First-principles data

Ru3Zn on amorphous Al2O3 | r2SCAN (remark: a learned potential made the glass; this method failed a lab check: effective work function on HfO₂) | WF_eff: 4.345 eV
Pnma SrNbO3(010) on P63/mmc Cr2AlC(0001) | r2SCAN+rVV10 | work of separation (WoS): 3.34 J/m² | shortest nearest-neighbor distance across the interface: 1.98 Å | ΔΦ (SrNbO<sub>3</sub> relative to Cr<sub>2</sub>AlC): -2.50 eV
Al<sub>0.5</sub>Si<sub>0.5</sub>N<sub>1.17</sub>/1L MoTe<sub>2</sub> heterojunction | r2SCAN with hybrid band edges (remark: a learned potential made the glass; this method failed its lab check) | barrier height for electrons going from MoTe<sub>2</sub> to Al<sub>0.5</sub>Si<sub>0.5</sub>N<sub>1.17</sub>: 1.629 eV | barrier height for holes going from MoTe<sub>2</sub> to Al<sub>0.5</sub>Si<sub>0.5</sub>N<sub>1.17</sub>: 1.261 eV
Al<sub>0.1875</sub>Ga<sub>0.8125</sub>N/Al<sub>0.875</sub>Ga<sub>0.125</sub>N heterojunction grown on AlN(0001) | HSE06+SOC (remark: this method failed a lab check: barrier for holes) | barrier height for holes going from Al<sub>0.1875</sub>Ga<sub>0.8125</sub>N to Al<sub>0.875</sub>Ga<sub>0.125</sub>N: 0.688 eV
GeO<sub>2</sub> on Ge(111) with B incorporated on Ge sites at the interface, 1.79×10¹⁴ atoms/cm² | r2SCAN (remark: an idealized interface; this method failed its lab check) | energy change on moving the impurity from bulk germanium to the interface: -1.86 eV
film of Pt<sub>3</sub>Ga on GaSb(110) | r2SCAN | interface energy: -0.39 J/m²
BP(110) [F-43m] on a BaTiO<sub>3</sub>(110) [P4mm] substrate | r2SCAN+rVV10 | work of separation (WoS): 1.54 J/m² | shortest nearest-neighbor distance across the interface: 1.44 Å | interfacial dipole energy: 2.02 eV
MoO<sub>2</sub>(010) [P2<sub>1</sub>/c] on a Sm(0001) [P6<sub>3</sub>/mmc] substrate | r2SCAN+rVV10 | work of separation (WoS): 3.35 J/m² | shortest nearest-neighbor distance across the interface: 2.24 Å | ΔΦ (MoO<sub>2</sub> relative to Sm): 2.77 eV
Nb<sub>0.6</sub>Ge<sub>0.4</sub>O<sub>2.3</sub>/Si heterojunction | r2SCAN with hybrid band edges (remark: a learned potential made the glass; this method failed its lab check) | barrier height for electrons going from Si to Nb<sub>0.6</sub>Ge<sub>0.4</sub>O<sub>2.3</sub>: 1.061 eV | barrier height for holes going from Si to Nb<sub>0.6</sub>Ge<sub>0.4</sub>O<sub>2.3</sub>: 4.006 eV
film of Hf<sub>2</sub>Si on Si(111), with Ga segregation | r2SCAN | interface energy: 0.89 J/m²
BaAg<sub>2</sub>(011) [Imma] on a SiO<sub>2</sub>(100) [I-42d] substrate | r2SCAN+rVV10 | shortest nearest-neighbor distance across the interface: 2.47 Å
I4/mcm CuAl2(110) on Fm-3m Li2O(111) | r2SCAN+rVV10 with HSE06 band edges (remark: this method failed a lab check: a barrier's change between two metals on one substrate) | n-type SBH: 3.96 eV | p-type SBH: 2.71 eV
Ta(110)/TiO<sub>2</sub>(101) (anatase type) interface | r2SCAN+rVV10 with HSE06 band edges | n-type SBH: 0.00 eV
interstitial Cl at the Al<sub>0.25</sub>Ga<sub>0.75</sub>N/GaN(0001) interface, 2.85×10¹⁴ atoms/cm² | r2SCAN (remark: a nearly equal site gives another shift) | relative energy of an interstitial in the bulk of GaN (main interface site as zero): 0.07 eV | relative energy of the interface interstitial (main interface site as zero): 0.00 eV | relative energy of an interstitial in the bulk of Al<sub>0.25</sub>Ga<sub>0.75</sub>N (main interface site as zero): 0.09 eV
film of VNi<sub>2</sub>Ga on InAs(110) | r2SCAN with HSE06 band edges (remark: this method failed its lab check) | n-type SBH: -0.62 eV | p-type SBH: 0.87 eV
film of ScGa<sub>2</sub> on AlGaN<sub>2</sub>(10-10) | r2SCAN | interface energy: 0.70 J/m²
1L MoSSe (S side down)/Td-WTe<sub>2</sub> | r2SCAN+rVV10 | unrelaxed work of separation W<sub>sep</sub>: 0.279 J/m² | interlayer distance: 3.391 Å | contact work function: 4.436 eV | vacuum level with the sheet relative to that without it: -0.488 eV
LiTl(111) [Pm-3m] on an IrSi(101) [Pnma] substrate | r2SCAN+rVV10 | work of separation (WoS): 1.97 J/m² | shortest nearest-neighbor distance across the interface: 2.46 Å | ΔΦ (LiTl relative to IrSi): -2.04 eV
TbN(100) [Fm-3m] on a SrGd<sub>2</sub>O<sub>4</sub>(001) [Pnma] substrate | r2SCAN+rVV10 | work of separation (WoS): 1.89 J/m² | shortest nearest-neighbor distance across the interface: 2.29 Å | interfacial dipole energy: -0.95 eV
Ta(110)/rock salt-structured TiN(110) interface | r2SCAN+rVV10 | interfacial cleavage energy: 3.98 J/m² | W<sub>ad</sub> (capped at 2γ_metal): 3.98 J/m² | contact angle θ: 67 ° | interfacial distance: 1.91 Å
ScPdSb(100) [F-43m] covered by BaHfN<sub>2</sub>(001) [P4/nmm] | r2SCAN+rVV10 with HSE06 band edges | barrier height for holes going from BaHfN<sub>2</sub> to ScPdSb: -0.27 eV | barrier height for electrons going from ScPdSb to BaHfN<sub>2</sub>: 1.47 eV
BN(110) [F-43m] on a SrS(100) [Fm-3m] substrate | r2SCAN+rVV10 | work of separation (WoS): 0.34 J/m² | shortest nearest-neighbor distance across the interface: 3.11 Å | interfacial dipole energy: 0.26 eV
1L SnSe<sub>2</sub>/TaN(110) | r2SCAN+rVV10 with HSE06 band edges (remark: the sheet didn't stay whole; this method failed a lab check: a barrier's change between two contacts, against spectra) | n-type SBH: 0.063 eV | p-type SBH: 1.372 eV
LaPd<sub>3</sub>(110) [Pm-3m] on a MnTiO<sub>3</sub>(10-14) [R-3] substrate | r2SCAN+rVV10 (remark: this method failed a lab check: work of separation) | work of separation (WoS): 1.49 J/m²